DFT results

Co<sub>2</sub>FeGe<sub>2</sub> [Pmma, #51]; PBEsol; average transport spin polarization P (phonon scattering only) 35 %; maximum spin polarization of the phonon-limited current over all directions 51 %; unsigned mean current spin polarisation with phonon scattering alone 35 %; electrical resistivity due to phonon scattering at 300 K along the least resistive direction 13.44 uOhm cm
MnIr8 [I4/mmm]; PBEsol; average transport spin polarization P (phonon scattering only) 19 %; maximum spin polarization of the phonon-limited current over all directions 24 %; unsigned mean current spin polarisation with phonon scattering alone 19 %; electrical resistivity due to phonon scattering at 300 K along the least resistive direction 11.48 uOhm cm
Mn3Co4Ge [I4/mmm]; PBEsol; average transport spin polarization P (phonon scattering only) 100 %; maximum spin polarization of the phonon-limited current over all directions 100 %; unsigned mean current spin polarisation with phonon scattering alone 100 %; electrical resistivity due to phonon scattering at 300 K along the least resistive direction 40.81 uOhm cm
Co<sub>2</sub>Mg [P6<sub>3</sub>/mmc, #194]; PBEsol; average transport spin polarization P (phonon scattering only) 84 %; maximum spin polarization of the phonon-limited current over all directions 84 %; unsigned mean current spin polarisation with phonon scattering alone 84 %; electrical resistivity due to phonon scattering at 300 K along the least resistive direction 9.72 uOhm cm
GdFeNi2 [P63/mmc]; PBEsol; average transport spin polarization P (phonon scattering only) -83 %; maximum spin polarization of the phonon-limited current over all directions 85 %; unsigned mean current spin polarisation with phonon scattering alone 83 %; electrical resistivity due to phonon scattering at 300 K along the least resistive direction 57.94 uOhm cm